monoclinic In₂AlGaO₆ (Cm)
functional: r2SCAN+D3(BJ)
volume per atom: 12.2 A^3/atom